compound  case  method  remark  result
a free-standing (111) film of 5 cation layers cut from polar orthorhombic (Pca21) HfO2  polar axis c, with 2 × (O replaced by 2 F) on each face per 45 Å² cell  r²SCAN+rVV10  not checked against measurements; it may have no barrier to the lower form; only metastable  cation-plane spacing d(1–2), numbered inwards from the face at the positive end of the polarisation 3.077 Å; cation-plane spacing d(2–3), numbered inwards from the face at the positive end of the polarisation 2.955 Å; cation-plane spacing d(3–4), numbered inwards from the face at the positive end of the polarisation 2.966 Å; cation-plane spacing d(4–5), numbered inwards from the face at the positive end of the polarisation 2.975 Å
unsupported (001) nanosheet comprising 6 cationic layers of orthorhombic Pca21-ZrO2  polar axis c, at +1.5% biaxial strain, with 1 × (OH⁻ added on the positive face and H⁺ added on the negative face) per 27 Å² cell  r²SCAN+rVV10  not checked against measurements  cation-plane spacing d(1–2), numbered inwards from the face at the positive end of the polarisation 2.404 Å; cation-plane spacing d(2–3), numbered inwards from the face at the positive end of the polarisation 2.495 Å; cation-plane spacing d(3–4), numbered inwards from the face at the positive end of the polarisation 2.499 Å; cation-plane spacing d(4–5), numbered inwards from the face at the positive end of the polarisation 2.537 Å; cation-plane spacing d(5–6), numbered inwards from the face at the positive end of the polarisation 2.478 Å
free-standing Hf0.5Zr0.5O2 slab (parent phase: monoclinic P21/c, orientation: (110), cation layers: 8)  Hf and Zr in alternate planes, with 5 H2O taken up on each face per 38 Å² cell  r²SCAN+rVV10  not checked against measurements; some molecules are loosely bound and turn easily; sensitive to the arrangement of H  interlayer spacing between cation layers 1 and 2 (numbered from the surface with the higher vacuum level) 1.542 Å; interlayer spacing between cation layers 2 and 3 (numbered from the surface with the higher vacuum level) 2.085 Å; interlayer spacing between cation layers 3 and 4 (numbered from the surface with the higher vacuum level) 1.536 Å; interlayer spacing between cation layers 4 and 5 (numbered from the surface with the higher vacuum level) 2.096 Å; interlayer spacing between cation layers 5 and 6 (numbered from the surface with the higher vacuum level) 1.537 Å; interlayer spacing between cation layers 6 and 7 (numbered from the surface with the higher vacuum level) 2.076 Å